At the DFT (PBEsol) level, PbCd3Se2S2 (C2) (+4.5% shear strain between [001] and [010]) shows a strain-induced change in total energy of 1.979 meV/atom and a shear stress component of 0.507 GPa.
According to TM, BaLaNO (R3m, no. 160) (+1% equibiaxial strain in (10-10)) has a strain-induced change in total energy of 1.177 meV/atom and a mean biaxial stress (tension positive) of 1.210 GPa.